- 4H-SiC (P63mc), vacancy of Si, 4H polytype, charge -1, spin 3/2, on the hexagonal site of Si, about C3v symmetry, nucleus: C with 4 Si at 1.88 to 1.91 Å, 2.96 Å from the atom with the most spin, mean of 6 alike: DFT-HSE06 isotropic HFCC for ¹³C 4.27 MHz, ¹³C anisotropic hyperfine parameter b (A∥ = a + 2b) 1.36 MHz, Voronoi atomic spin population ρ 0.035 electrons, PAW-sphere s spin population of the atom 0.002 electrons, local p-channel spin population (PAW-sphere projection) 0.020 electrons